Calculated properties

Calculations on the neutral point defect v_O in NbAlSr₂O₆ in R3̄m with r2SCAN yield a change in net magnetic moment per vacancy of 0.00 μB.
With r2SCAN, we obtain for the neutral point defect v_O in NbGaSr₂O₆ in I4/m a change in net magnetic moment per vacancy of 0.00 μB.
Calculations on the neutral point defect v_O in delafossite FeCuO₂ in R3̄m with r²SCAN+U yield a change in net magnetic moment per vacancy of 0.00 μB.
With r2SCAN, we obtain for the neutral point defect v_Si in Na₂Si₂O₅ in P2₁/c a change in net magnetic moment per vacancy of 0.00 μB.